Calculated properties

Hf0.63Al0.37O0.726N0.726 glass | r2SCAN+rVV10 (remark: a learned potential made the glass) | ρ 7.944 g/cc | Young modulus 170 GPa | average coordination number of the cations 5.17 | average bond length 2.044 Å | formation energy relative to the pure elements -2.51 eV/atom
Ge18As5Te40S37 glass | r2SCAN+rVV10 (remark: a learned potential made the glass) | ρ 4.240 g/cc | Young modulus 17.5 GPa | average coordination number 2.44 | average bond length 2.444 Å | formation energy relative to the pure elements -0.0914 eV/atom
Ge50Sn12Te38 glass | r2SCAN+rVV10 (remark: a learned potential made the glass) | ρ 5.624 g/cc | Young modulus 38.6 GPa | average coordination number 3.28 | average bond length 2.683 Å | formation energy relative to the pure elements 0.0467 eV/atom
amorphous Ge34Ga15Si11S40 | a learned potential | ρ 3.551 g/cc | number of atoms per unit volume 41.88 atoms/nm³ | average coordination number 3.294
amorphous Si80B20 oxynitride with 50% N | r2SCAN+rVV10 (remark: a learned potential made the glass) | ρ 2.551 g/cc | Young modulus 140 GPa | average coordination number of the cations 3.76 | average bond length 1.651 Å | formation energy relative to the pure elements -1.83 eV/atom
amorphous Ge33Si17Se30Te20 | r2SCAN+rVV10 (remark: a learned potential made the glass) | ρ 4.474 g/cc | Young modulus 28.1 GPa | average coordination number 2.98 | average bond length 2.493 Å | formation energy relative to the pure elements -0.0886 eV/atom
amorphous Si58B42 oxide | r2SCAN+rVV10 (remark: a learned potential made the glass) | ρ 2.081 g/cc | Young modulus 43.6 GPa | average coordination number of the cations 3.58 | average bond length 1.530 Å | formation energy relative to the pure elements -2.80 eV/atom
Ge32S38Te30 glass | r2SCAN+rVV10 (remark: a learned potential made the glass) | ρ 4.080 g/cc | Young modulus 22.0 GPa | average coordination number 2.66 | average bond length 2.415 Å | formation energy relative to the pure elements -0.142 eV/atom
Ge17Ag10Se45S28 glass | r2SCAN+rVV10 (remark: a learned potential made the glass) | ρ 4.215 g/cc | Young modulus 18.9 GPa | average coordination number 2.83 | average bond length 2.408 Å | formation energy relative to the pure elements -0.0809 eV/atom
amorphous Co48Fe24B18Ta10 | r2SCAN (remark: a learned potential made the glass) | ρ 9.501 g/cc | average bond length 2.486 Å | formation energy relative to the pure elements -0.0123 eV/atom
35Al2O3-35La2O3-30Ta2O5 glass (mol%) | a learned potential | ρ 6.029 g/cc | number of atoms per unit volume 72.03 atoms/nm³ | average coordination number of the cations 5.934
Ge16Te84 glass | a learned potential | ρ 5.464 g/cc | number of atoms per unit volume 27.70 atoms/nm³ | average coordination number 2.568
76.5SiO2-14.2B2O3-9.3Al2O3 glass (mol%) | r2SCAN+rVV10 (remark: a learned potential made the glass) | ρ 2.208 g/cc | Young modulus 58.9 GPa | average coordination number of the cations 3.77 | average bond length 1.590 Å | formation energy relative to the pure elements -2.89 eV/atom
Ge37As6Se57 glass | r2SCAN+rVV10 (remark: a learned potential made the glass) | ρ 4.475 g/cc | Young modulus 21.8 GPa | average coordination number 2.80 | average bond length 2.413 Å | formation energy relative to the pure elements -0.154 eV/atom
Ga28Ge27Se45 glass | r2SCAN+rVV10 (remark: a learned potential made the glass) | ρ 4.953 g/cc | Young modulus 49.5 GPa | average coordination number 3.37 | average bond length 2.470 Å | formation energy relative to the pure elements -0.332 eV/atom
amorphous W50B35Ta15 | r2SCAN (remark: a learned potential made the glass) | ρ 15.71 g/cc | average coordination number 11.5 | average bond length 2.639 Å | formation energy relative to the pure elements -0.0371 eV/atom